First-principles data

1. cubic Ba2LaVO6 in Fm-3m: DFT-HSE06 computed direct band gap 3.009 eV
2. NaCdTeI in R3m: PBEsol0 computed direct band gap 2.757 eV
3. orthorhombic Fr2CuAgO4 in Amm2, uniaxial strain ε = +2% along [100]: DFT-HSE06 computed direct band gap 3.064 eV, energy difference ΔE with respect to the unstrained lattice 4.229 meV atom⁻¹, applied uniaxial stress (σ > 0 for tension) 2.765 GPa
4. monoclinic SrLi2GeS2Se2 in C2, (001) in-plane biaxial strain of +1%: r2SCAN+D3(BJ) computed direct band gap 2.024 eV
5. rhombohedral CsCu2BiCl6 in R-3, 1.5 GPa: SCAN computed direct band gap 2.291 eV
6. trigonal SrPbSO6 in P312, same cell size and shape as CaPbSO6: DFT-HSE06 computed direct band gap 3.545 eV
7. rhombohedral NaSr2CsCl6 in R3: DFT-HSE06 computed direct band gap 6.452 eV
8. trigonal GaPbIO6 in P312, (0001) in-plane biaxial strain of +0.5%: DFT-HSE06 computed direct band gap 3.389 eV
9. orthorhombic CsK2Br3 in Immm, 4 GPa: WC computed direct band gap 4.557 eV
10. Ba2CdO3 in Immm, on the lattice of Sr2CdO3: GW (G₀W₀@r2SCAN) computed direct band gap 3.654 eV
11. tetragonal HfTiGe2O8 in I-4, 2 GPa: DFT-HSE06 computed direct band gap 4.385 eV
12. LiSO3F in C2/m, -0.75% biaxial strain in the (001) plane: DD-RSH-CAM computed direct band gap 12.07 eV
13. Be2SSe in P-4m2, at 2 GPa: HSE12s computed direct band gap 3.570 eV
14. rhombohedral Sn3Si5 in R3m, 8 GPa: DFT-r2SCAN computed direct band gap 0.398 eV
15. Cd5SSeTe3 in R3m: DFT-HSE06 computed direct band gap 1.013 eV
16. trigonal Li2SrSe2 in P-3m1: DD-r2SCANH computed direct band gap 4.919 eV